formula & space group & case & functional & effective mass of electrons [m_0] \\
\hline
Al$_2$TaNbO$_8$ (aluminum tantalum niobium oxide) & Cm & biaxial ε$_∥$ = -1%, (100) plane & r2SCAN & 1.58 \\
ordered PbS$_{0.5}$Se$_{0.5}$ & P3m1 & - & PBEsol & 0.27 \\
ullmannite-type IrBiSe & - & uniaxially strained by +1.6% along [111], zero transverse strain & PBEsol & 0.37 \\
RbZn$_2$Br$_5$ (rubidium zinc bromide) & C2 & - & r2SCAN & 0.38 \\